* Au2Ba3Sr4 (space group C2/m, monoclinic): DFT-r2SCAN ρλ product along the least favorable axis 57.4 ×10⁻¹⁶ Ω m², spin polarization of the current -17 %
* CoMnSi2Zr (space group I-4m2, tetragonal): DFT-r2SCAN ρλ product along the least favorable axis 19.2 ×10⁻¹⁶ Ω m², spin polarization of the current 50 %
* Ag2ZnZr3 (space group P4/mmm, tetragonal): DFT-r2SCAN ρλ product along the least favorable axis 31.1 ×10⁻¹⁶ Ω m², spin polarization of the current -6 %
* Al4Ge2LaPt (space group R-3m, rhombohedral): DFT-r2SCAN ρλ product along the least favorable axis 66.7 ×10⁻¹⁶ Ω m²
* Mo2TaV2 (space group R-3m, rhombohedral): DFT-r2SCAN ρλ product along the least favorable axis 9.74 ×10⁻¹⁶ Ω m²
* CsSrMn2I8 (space group P-3): r2SCAN+U+rVV10 ρλ product along the least favorable axis 290 ×10⁻¹⁶ Ω m², spin polarization of the current 100 %
* AsBCrO (space group Pmc2_1, orthorhombic): DFT-r2SCAN ρλ product along the least favorable axis 165 ×10⁻¹⁶ Ω m²
* CoNi2Sn4 (space group R-3m): DFT-r2SCAN ρλ product along the least favorable axis 47.6 ×10⁻¹⁶ Ω m²
* IrLa2Mg4Rh (space group Amm2, orthorhombic): DFT-r2SCAN ρλ product along the least favorable axis 38.3 ×10⁻¹⁶ Ω m²
* Ge3Pd6Sr2 (space group P-62m, hexagonal): DFT-r2SCAN ρλ product along the least favorable axis 27.6 ×10⁻¹⁶ Ω m²
* Pd4CuAg (space group P4/mmm): DFT-r2SCAN ρλ product along the least favorable axis 13.2 ×10⁻¹⁶ Ω m²
* ScTe5Y4 (space group I4/mmm, tetragonal): r2SCAN+rVV10 ρλ product along the least favorable axis 140 ×10⁻¹⁶ Ω m²
* Al7Mg3Rh2 (space group C2/c, monoclinic): DFT-r2SCAN ρλ product along the least favorable axis 30.6 ×10⁻¹⁶ Ω m²
* CoLaY (space group Cm, monoclinic): DFT-r2SCAN ρλ product along the least favorable axis 69.4 ×10⁻¹⁶ Ω m²
* La5O12Ti2 (space group C2/m, monoclinic): DFT-r2SCAN ρλ product along the least favorable axis 178 ×10⁻¹⁶ Ω m², spin polarization of the current -98 %
* Ba2Ge2In (space group P4/mbm, tetragonal): DFT-r2SCAN ρλ product along the least favorable axis 38.0 ×10⁻¹⁶ Ω m²
* AlTi4Zn3 (space group Pmmm, orthorhombic): DFT-r2SCAN ρλ product along the least favorable axis 22.0 ×10⁻¹⁶ Ω m²
* Ni2ZnAs (space group P21/c): DFT-r2SCAN ρλ product along the least favorable axis 23.8 ×10⁻¹⁶ Ω m²
* InYZr2 (space group Cmcm, orthorhombic): DFT-r2SCAN ρλ product along the least favorable axis 68.8 ×10⁻¹⁶ Ω m²
* Rh9Sc2Y (space group R-3m, rhombohedral): DFT-r2SCAN ρλ product along the least favorable axis 13.1 ×10⁻¹⁶ Ω m²
* Sc4Sb2N (space group I4/mmm): DFT-r2SCAN ρλ product along the least favorable axis 24.7 ×10⁻¹⁶ Ω m², spin polarization of the current 3 %
* BaAu2As2 (space group P21/m): DFT-r2SCAN ρλ product along the least favorable axis 48.0 ×10⁻¹⁶ Ω m²
* La3Au9Ga2 (space group Immm): DFT-r2SCAN ρλ product along the least favorable axis 28.5 ×10⁻¹⁶ Ω m²
* Al2GaMg2 (space group Cmmm, orthorhombic): DFT-r2SCAN ρλ product along the least favorable axis 9.02 ×10⁻¹⁶ Ω m²